Calculated properties

crystal	space group	theory	result
Ga$_2$Ta$_3$C	P4$_1$32	r2SCAN	unscreened plasma energy of free electrons 2.09 eV; lowest plasmon 20.12 eV; sunlight absorbed by an opaque piece 44 %; daylight through a 10 nm film 19 %; mean interband ε2 from 800 to 2500 nm 36
Al$_4$Cr$_2$Hf	I4/mmm	r2SCAN	mean Bader basin volume (Hf) 17.0 Å³; mean Bader basin volume (Cr) 14.9 Å³; mean Bader basin volume (Al) 15.7 Å³
SnAgSe$_2$	R$\bar{3}$m	r2SCAN	mean Bader charge (Ag) 0.39 e; mean Bader charge (Sn) 1.07 e; mean Bader charge (Se) -0.73 e
FeLiGe$_2$O$_6$	C2/c	r2SCAN+U	mean Bader charge (Li) 0.92 e; mean Bader charge (Fe) 1.98 e; mean Bader charge (Ge) 2.50 e; mean Bader charge (O) -1.32 e